DFT results

Formula; Symmetry; Functional; Remark; Result
hexagonal MnCo₇; P6̄m2; r2SCAN; doubtful; lowest zone-center optical phonon frequency (negative if imaginary) 62.11 1/cm
tetragonal MnRu₂PtNi₄; P4/mmm; SevenNet-0 (machine-learned potential); -; cell volume per atom 12.3 Å³ per atom
rhombohedral Sr₂La₂ZnW₂O₁₂; R3̄m; PET-OMat-S (machine-learned potential); -; lowest zone-center optical phonon frequency (negative if imaginary) -194.8 1/cm
trigonal MgZn₃S₃Te; P3m1; PBEsol0; -; calculated band gap Eg 1.92 eV